First-principles data

the C + Ge system (two neutral atoms in free space) (classical trajectories on the repulsive branch of the lowest potential curve found, at the stated c.m. energy) was studied in scalar-relativistic PBE0 (remark: not checked against measurements), where its momentum-transfer cross section (at 100 eV) equals 2.15 Å², its momentum-transfer cross section (at 300 eV) equals 1.18 Å², its momentum-transfer cross section (at 1000 eV) equals 0.558 Å² and its momentum-transfer cross section (at 3000 eV) equals 0.234 Å².